First-principles data

Task: estimate the transition-state theory on HSE06-D3(BJ)//r2SCAN+rVV10 result for the etch step (*O)2(*S)SiF + HCl(g) → (*O)(*S)SiClF + *OH (HCl breaking the Si-O back bond; S in place of one of the site's O neighbours) on α-cristobalite SiO2(101) with 4.9 Q3 silanols per nm² (1.63 nm² cell) (remark: r2SCAN+rVV10 missed its lab check on barriers).
Answer: log10 of the rate of crossing the barrier in s⁻¹ (from the gas at 1 Torr, per free site, 25 °C) -18.6, log10 of the rate of crossing the barrier in s⁻¹ (from the gas at 1 Torr, per free site, 250 °C) -9.6, log10 of the rate of crossing the barrier in s⁻¹ (from the gas at 1 Torr, per free site, 600 °C) -4.8, log10 of the rate constant of crossing the barrier in s⁻¹ (from the adsorbed state, 25 °C) -13.9, log10 of the rate constant of crossing the barrier in s⁻¹ (from the adsorbed state, 250 °C) -2.8 and log10 of the rate constant of crossing the barrier in s⁻¹ (from the adsorbed state, 600 °C) 3.2

Task: estimate the transition-state theory on rev-vdW-DF2//r2SCAN+rVV10 result for the reaction GeH4(g) + Cl* → H* + GeH3Cl(g) (exchange with a surface group; the two bonds swap partners) at a surface Ge atom next to Ge on Si(001)-(2×1):Cl (2.36 nm² cell) (remark: not checked against measurements).
Answer: log10 of the rate of crossing the barrier in s⁻¹ (from the gas at 1 Torr, per free site, 400 °C) -6.4, log10 of the rate of crossing the barrier in s⁻¹ (from the gas at 1 Torr, per free site, 600 °C) -4.3, log10 of the rate of crossing the barrier in s⁻¹ (from the gas at 1 Torr, per free site, 800 °C) -2.9 and log10 of the rate of crossing the barrier in s⁻¹ (from the gas at 1 Torr, per free site, 1000 °C) -1.9

Q: What does transition-state theory on HSE06-D3(BJ)//r2SCAN+rVV10 with a CCSD(T) cluster correction give for the etch step (*Si)2(*SiF)Si• + SF6(g) → (*Si)2(*SiF)SiF + SF5(g) (the dangling bond taking F from SF6) on dimer-reconstructed Si(100)-(2×1) surface with each dimer atom capped by one F (1.18 nm² cell) (remark: this method missed its lab check on barriers; semilocal DFT tends to lower or remove radicals' barriers)?
A: The log10 of the rate of crossing the barrier in s⁻¹ (from the gas at 1 Torr, per free site, 25 °C) is -10.3, the log10 of the rate of crossing the barrier in s⁻¹ (from the gas at 1 Torr, per free site, 250 °C) is -4.3, the log10 of the rate of crossing the barrier in s⁻¹ (from the gas at 1 Torr, per free site, 600 °C) is -0.9, the log10 of the rate constant of crossing the barrier in s⁻¹ (from the adsorbed state, 25 °C) is -2.9 and the log10 of the rate constant of crossing the barrier in s⁻¹ (from the adsorbed state, 250 °C) is 4.2.

Task: estimate the transition-state theory on HSE06-D3(BJ)//r2SCAN+rVV10 with a ωB97M-V cluster correction result for the reaction PH3(g) → PH2* + H* (dissociative adsorption) at the two atoms of one dimer (bare Ge and bare Ge) on hydrogen-passivated (2×1) reconstruction of the germanium (001) surface, outside the reaction site (2.56 nm² cell) (remark: r2SCAN+rVV10 missed its lab check on barriers).
Answer: log10 of the rate of crossing the barrier in s⁻¹ (from the gas at 1 Torr, per free site, 300 °C) 0.8, log10 of the rate of crossing the barrier in s⁻¹ (from the gas at 1 Torr, per free site, 400 °C) 1.0, log10 of the rate of crossing the barrier in s⁻¹ (from the gas at 1 Torr, per free site, 500 °C) 1.2, log10 of the rate constant of crossing the barrier in s⁻¹ (from the adsorbed state, 300 °C) 3.1, log10 of the rate constant of crossing the barrier in s⁻¹ (from the adsorbed state, 400 °C) 4.4 and log10 of the rate constant of crossing the barrier in s⁻¹ (from the adsorbed state, 500 °C) 5.4

Task: estimate the transition-state theory on ωB97M-V//r2SCAN+rVV10 result for the ligand transfer O* + SO2Cl2 → O-SO2Cl* + Cl*, which hands Cl to a top Ti atom (originally bonded to 5 O) on bare r-TiO2(110) (r = rutile) (1.15 nm² cell) (remark: not checked against measurements; a higher saddle may lie on the way; sensitive to the slab's thickness; the barrier may be largely the molecule's release from another site).
Answer: log10 of the rate of crossing the barrier in s⁻¹ (from the gas at 1 Torr, per free site, 250 °C) -9.8, log10 of the rate of crossing the barrier in s⁻¹ (from the gas at 1 Torr, per free site, 350 °C) -8.1, log10 of the rate constant of crossing the barrier in s⁻¹ (from the adsorbed state, 150 °C) -12.5, log10 of the rate constant of crossing the barrier in s⁻¹ (from the adsorbed state, 250 °C) -7.7 and log10 of the rate constant of crossing the barrier in s⁻¹ (from the adsorbed state, 350 °C) -4.3